First-principles data

## Co₂GeSi (space group P2₁), (100) facet, d_slab = 8.9 Å
PET-OMat-S (machine-learned potential) results
specific surface energy: 1.41 J/m²

## BaCa5 (space group C2/m), (100) surface, 9.8 Å film
r²SCAN results
specific surface energy: 0.46 J/m²

## TiNbGe₂Si₂ (space group C2), (100) facet, d_slab = 6.4 Å
revPBE results
remark: doubtful: it includes the strain energy of another functional's geometry
specific surface energy: 1.56 J/m²

## Ni3Fe (space group I4/mmm), (100) surface, 3.5 Å film
GGA-PBE results
specific surface energy: 2.28 J/m²

## TaWMo (space group Fmm2), (100) facet, d_slab = 7.9 Å
LDA results
specific surface energy: 3.90 J/m²

## PtNi2CuAl6 (space group P3m1), (11-20) surface, 4.1 Å film
GGA-PBEsol results
specific surface energy: 1.65 J/m²

## PbSiGe₂ (space group Cm), (010) facet, d_slab = 6.3 Å
PET-OMAD-S (machine-learned potential) results
specific surface energy: 0.61 J/m²

## hcp Al (space group P63/mmc), (10-10) surface, 4.9 Å film
PW91 results
remark: doubtful: it includes the strain energy of another functional's geometry
specific surface energy: 0.69 J/m²
experiment: Al (fcc, Fm-3m): mean surface energy 1.14 J/m²